[RPBE//rev-vdW-DF2] reaction Ta(N(CH3)2)3(NH3)* → Ta(N(CH3)2)2(NH3)* + N(CH3)2* on N-terminated ε-TaN(10-11) (remark: this method puts whole depositions too far uphill): ΔrE for separately adsorbed species = -1.02 eV
[r²SCAN ΔSCF] a-InGaZnO (In:Ga:Zn = 5:1:6), O atom (of a hydroxyl; neighbours In at 2.10 Å (which has 4 O), In at 2.26 Å (6 O); H at 0.979 Å; 0.98 Å from the defect) at interstitial H (charge +1; as a hydroxyl; nearest metals Zn at 2.5 Å, Zn at 2.6 Å, In at 2.6 Å, In at 2.6 Å and In at 2.8 Å) (remark: a learned potential made the glass; without the cell's charged background, about 0.2 eV higher per unit of positive charge): O 1s XPS binding energy shift vs. the mean over O atoms in the defect-free film = 1.82 eV
[ωB97M-V//PBE0-D3(BJ)] gas-phase reaction YCp2(OH) → YCp2 + OH (remark: not checked against measurements): bond dissociation energy at 298 K (as an enthalpy) = 535.4 kJ mol⁻¹, Gibbs energy change on reaction at 298 K and 1 bar = 494 kJ mol⁻¹, Gibbs energy change on reaction at 500 K and 1 bar = 466 kJ mol⁻¹, Gibbs energy change on reaction at 700 K and 1 bar = 438 kJ mol⁻¹
[r²SCAN-D4//PBE0-D3(BJ)] the gas-phase reaction ZnMe(Me-amd) → Zn(Me-amd) + Me, Me-amd: N,N'-dimethylacetamidinato (remark: the same calculation in ωB97M-V missed its lab check): bond dissociation energy at 298 K (as an enthalpy) = 286.2 kJ mol⁻¹